Calculated properties

Task: estimate the HSE06 result for Mg incorporated on the Al sublattice complexed with Mg incorporated on the Al sublattice in wurtzite aluminium nitride (P63mc) (charge -1, spin 1/2, about Cs symmetry, nucleus: Al with 4 N at 1.85 to 1.90 Å, 2.95 Å from the atom with the most spin).
Answer: ²⁷Al nuclear quadrupole coupling constant (NQCC) -3.97 MHz, ηQ 0.46, site spin magnetisation (Voronoi-cell integration) -0.004 electrons, p contribution to the site's PAW-sphere spin magnetisation -0.001 electrons and d-projected spin magnetization within the atom's PAW sphere -0.001 electrons

Q: What does HSE06 give for Os incorporated on the Al sublattice in α-aluminium oxide (charge 0, spin 1/2, about C3 symmetry, nucleus: Al with 6 O at 1.85 to 1.99 Å, 3.55 Å from the atom with the most spin, mean of 3 alike)?
A: The ²⁷Al nuclear quadrupole coupling constant (NQCC) is -3.61 MHz, the ηQ is 0.63, the site spin magnetisation (Voronoi-cell integration) is 0.001 electrons and the p contribution to the site's PAW-sphere spin magnetisation is 0.001 electrons.